DFT results

- ordered Ga0.75Al0.25As (space group #156): PBE0@PBE calculated lowest direct band-gap energy E_dir 1.811 eV [lab value: Ga0.75Al0.25As (alloy, F-43m): band gap = 1.81 eV (film, 300 K, direct, reflectivity)]